Crystal  Space group  Theory  Largest local moment [μB]  Magnetization [T]  Ferromagnetic stabilization energy relative to the lowest competing magnetic order [meV per magnetic atom]
Ag₂Mn₃(P₂O₇)₂  P1̄, #2  r2SCAN+U  4.28  0.00  -3